Computed values

Task: estimate the r2SCAN+rVV10 result for IrS₂ (iridium sulfide) [Pnma].
Answer: magnetic moment 0.0 μB/atom

Q: What does DFT-HSE06 give for Tl3In2O5(OH)5 [Pmn21]?
A: The theoretical band gap is 1.9 eV.

Q: What does r2SCAN+rVV10 give for ordered Mg₀.₅Hg₀.₂₅Zn₀.₂₅Te [I4̄]?
A: The shear modulus is 15 GPa and the Young's modulus is 41 GPa.

Task: estimate the DFT-r2SCAN result for LiCuMn₃Se₄ (lithium copper manganese selenide) [P4̄3m].
Answer: bulk modulus 41 GPa